Au3Mg2MnSb3 (I-4m2) by r2SCAN+DMFT at 600 K with a fixed double counting, paramagnetic, with an assumed rate for phonons (remark: sensitive to the assumed scattering) → DFT+DMFT thermopower S(600 K) 73 μV K⁻¹
MnNi8 (I4/mmm), double counting: fixed, bands: r2scan, kelvin: 600 by r2SCAN+DMFT at 600 K with a fixed double counting, paramagnetic, with an assumed rate for phonons (remark: sensitive to the assumed scattering) → DFT+DMFT thermopower S(600 K) -9 μV K⁻¹
TaFe2Ru9Ga6 (P-31m), double counting: fixed, bands: r2scan, kelvin: 600 by r2SCAN+DMFT at 600 K with a fixed double counting, paramagnetic, with an assumed rate for phonons (remark: sensitive to the assumed scattering) → DFT+DMFT thermopower S(600 K) 33 μV K⁻¹